HfZr5Au2N2 [I4/mmm] by PET-OMat-S (machine-learned potential) → enthalpy of formation -1.0 eV atom⁻¹
TlLa3C [Pm-3m, no. 221], neutral La self-interstitial, 35-atom simulation cell, with respect to the elemental phases by PET-OMAD-S (machine-learned potential) → energy of formation 0.7 eV
perovskite GaYO3 [Pnma, no. 62], Ge dopant on an O site (4-fold site), site fraction 1/24 by HSE06 → lattice constant a 6.064 Å, lattice parameter b 7.271 Å, cell length c 5.502 Å, average distance from the impurity site to the 4 nearest atoms 2.261 Å, volume change per atom 9.548 %
Y3N2(11-20) [R-3m, no. 166], film thickness 5.2 Å by HSE06 → N(E) within ~0.2 eV of E_F 0.555 states/eV per atom
LiLuTe2 [R-3m], (11-20) surface, 6.3 Å film by HSE06 → VBM depth below vacuum 4.8 eV
Zn3NiZr4 [P4/mmm, no. 123], Cd dopant on a Zn site (site 2 of 2), site fraction 1/12 by PBEsol → N(E) within ~0.4 eV of E_F 0.806 states/eV per atom
SbAsP6 [R3] by HSE06 → mean atomic volume 22 A^3/atom
Ga2Co3Mn(010) [Cmmm, no. 65], film thickness 11.9 Å by PBEsol → magnetization M 0.8 Bohr magnetons per atom
Co8MoW2Nb [P-4m2, no. 115], neutral Co vacancy (site 2 of 2), 24-atom supercell by BEEF-vdW → N(E) within ~0.4 eV of E_F 1.550 states/eV per atom, spin polarisation near the Fermi level -18.77 %, total spin magnetic moment of the cell 17.57 μ_B, highest spin magnetic moment among all atomic sites 1.256 μ_B
Zn3Ca2Sr2 [R-3m, no. 166] by PBEsol → N(E) within ~0.4 eV of E_F 0.802 states/eV per atom
Cu3Rh(100) [I4/mmm, no. 139], film thickness 3.7 Å by PBEsol → N(E) within ~0.2 eV of E_F 0.862 states/eV per atom
Ti5Ru6Sb [Immm], (001) surface, 19.6 Å film by r2SCAN → N(E) within ~0.2 eV of E_F 0.493 states/eV per atom
Pd7ScAs2 [I4/mmm, no. 139] by r2SCAN → N(E) within ~0.2 eV of E_F 0.402 states/eV per atom
NiMgN [P4_2/mmc, no. 131], Mn dopant on a Mg site, site fraction 1/8 by PBEsol → lattice constant a 3.459 Å, cell length c 5.760 Å, average distance from the impurity site to the 4 nearest atoms 1.965 Å, volume change per atom -2.676 %
CoCuF6 [R-3], Rh substituting for Co, 1 in 4 by r2SCAN+rVV10 → total spin magnetic moment of the cell 20 μ_B, highest spin magnetic moment among all atomic sites 3.256 μ_B
SnCu2Sc2 [Cmmm, no. 65] by HISS → computed band gap E_g 0.0 eV